{"compound": "[Fe(C6H4O2)2(H2O)2]⁻(aq)", "system": "octahedral, sextet, ligand bound by 4 phenolic O; ligand, in any protonation state: catecholate", "method": "B3LYP-D4/C-PCM with 12 explicit outer waters", "mean bond length from Fe to the ligand's phenolic O [Å]": 2.018, "average Fe–O_w bond distance [angstrom]": 2.149, "hydrogen-bond number N_HB (donor: solute, acceptor: outer waters)": 4, "number of hydrogen bonds accepted from outer-sphere water molecules": 9}